First-principles data

According to PET-OMAD-S (machine-learned potential), HfZr5 in P6/mmm has a ΔHf of -0.02 eV/atom.

At the PBEsol level, a neutral Zn-on-Au antisite in B2 ZnAu in Pm-3m (32-atom cell) shows a density of electronic states g(E) within roughly 0.4 eV on either side of the Fermi level of 0.231 states/eV per atom.

According to PBE+rVV10L, the (001) face of B20 CoGe in P213 (film thickness 7.0 Å) has a work function of 4.56 eV.

At the PBE level, a neutral Ta vacancy in TaNbO5 in P21/m (28-atom cell) shows a mean radial displacement of the defect's first coordination shell (positive outward) of -0.108 Å and a max. displacement of host atoms of 1.263 Å.

At the revTPSS level, Li2ZrSiO5 in P4/nmm (remark: doubtful: it includes the strain energy of another functional's geometry) shows a ΔHf of -2.82 eV/atom.

At the HSE06 level, the (111) face of vacancy-ordered double perovskite Cs2TeCl6 (film thickness 6.2 Å) shows a computed smallest valence-to-conduction band gap at the same k-point of 3.913 eV.

At the PBE0@PBE level, the (11-20) face of Mg2CdZnO4 in P3m1 (film thickness 6.6 Å) shows a computed band gap of 4.05 eV.

At the PBEsol level, the (11-20) face of SnZnSeTe in R3m (film thickness 8.1 Å) shows an average nearest-neighbor distance ⟨dNN⟩ of 2.553 Å, a slab thickness between the outermost nuclei of 7.217 Å and a shortest interatomic contact of 2.389 Å.

According to HSE06@PBE, the (110) face of 3C-SiC (H-terminated 4.6 Å slab) has a computed band gap of 3.70 eV. As measured, bulk SiC (3C, F-43m) has a band gap of 2.2 eV (bulk).

At the MACE-MPA-0 (machine-learned potential) level, the (11-20) face of Pb4SnSe3Te2 in R3m (film thickness 8.9 Å) shows a surface energy of 0.18 J m⁻².

According to revPBE, the (100) face of TiNbO4 in I-4m2 (film thickness 5.9 Å) has a density of electronic states g(E) within roughly 0.2 eV on either side of the Fermi level of 0.329 states/eV per atom, a near-EF spin polarization of 21.02 % and a largest atomic spin magnetic moment of 0.179 μB.

At the PBEsol level, BePbAs2 in R3m shows a V/N of 23.1 A^3/atom.

According to PBE, the (10-10) face of PtBi2 in P31m (film thickness 17.3 Å) has an average nearest-neighbor distance ⟨dNN⟩ of 2.778 Å, a slab thickness between the outermost nuclei of 16.15 Å and a shortest interatomic contact of 2.705 Å.

According to PBE, 1T'-MoTe2 has a density of electronic states g(E) within roughly 0.4 eV on either side of the Fermi level of 0.367 states/eV per atom.

At the r²SCAN level, a neutral Sb monovacancy in K2SbNbO6 in Pmm2 (40-atom supercell) shows a mean radial displacement of the defect's first coordination shell (positive outward) of 0.099 Å and a max. displacement of host atoms of 0.173 Å.

At the PBE level, a neutral Ga antisite on the Te site (next to 4 Ga and 2 In) in InGaTe2 in P4/mmm (32-atom host supercell, chemical potentials taken from the elemental phases) shows a defect formation enthalpy ΔHf of 0.88 eV.